crystal; symmetry; method; result; measured
MgInGe; P-62m; r2SCAN meta-GGA; "electrons per atom (filled shells, Ge 4p) 3.4; band centre from the Fermi level (filled shells, Ge 4p) -3.02 eV"; -
BaIrGe; P2_13; r2SCAN meta-GGA; "field gradient Vzz (Ba) -3.11 ×10²¹ V/m²; field gradient's asymmetry (Ba) 0.00; quadrupole coupling size (Ba) 17.7 MHz; highest NQR line (Ba) 8.87 MHz; field gradient Vzz (Ge) 12.5 ×10²¹ V/m²; field gradient's asymmetry (Ge) 0.00"; -
BaNb3Te3; P2_1/m; r²SCAN+rVV10; states at Fermi level with spin-orbit coupling 0.39 per eV per atom; -
Tl3SBr; C2/m; r²SCAN+rVV10; "electron mass (along b) 0.41 m_e; electron mass (normal to the ab plane) 0.50 m_e; electron mass (along a) 1.1 m_e"; -
RbInBr6; P1; r²SCAN+rVV10; band centre from the valence band top (filled shells, Br 4p) -1.46 eV; -
Mo2MnGaN; P4/mmm; r2SCAN meta-GGA; "electrons per atom (filled shells, Mo 4d) 5.1; band centre from the Fermi level (filled shells, Mo 4d) -2.74 eV; electrons per atom (filled shells, Mn 3d) 5.6; band centre from the Fermi level (filled shells, Mn 3d) -2.90 eV; electrons per atom (filled shells, Ga 4s) 1.1; band centre from the Fermi level (filled shells, Ga 4s) -7.66 eV"; -
BaIn4; P-1; r2SCAN meta-GGA; "mean Bader charge (Ba) 1.21 e; mean Bader charge (In) -0.30 e"; -
Na2WS4; I-42m; r²SCAN+rVV10 shifted to the HSE06 gap; "computed onset above band gap 0.11 eV; onset of direct absorption at 10 per μm 2.60 eV; direct absorption at 589 nm 0.63 per μm; efficiency of an ideal solar cell 0.5 μm thick by direct absorption 19.1 %"; -
C14H20N2O2S; P2_1; HSE06 hybrid DFT; computed band gap 5.02 eV; -
Cs2TaCl6; Fm-3m; r²SCAN+rVV10; "energy above hull 0.0 meV/atom; cohesive energy 4.02 eV/atom; density 4.11 g/cm³; formation energy with spin-orbit coupling -2.045 eV/atom"; formation enthalpy -1711 kJ/mol, or -1.97 eV/atom (single crystal, 298 K)
Au2SiBi; R-3m; r2SCAN meta-GGA; "states at the Fermi level per eV per atom of its element (Au 5d) 0.10; states at the Fermi level per eV per atom of its element (Si 3p) 0.55; states at the Fermi level per eV per atom of its element (Bi 6s) 0.015; states at the Fermi level per eV per atom of its element (Bi 6p) 0.51"; -
C7H13BF3N; P2_1/m; r²SCAN+rVV10; "electrons per atom (filled shells, N 2p) 3.3; band centre from the valence band top (filled shells, N 2p) -4.57 eV; electrons per atom (filled shells, F 2p) 5.6; band centre from the valence band top (filled shells, F 2p) -3.12 eV"; -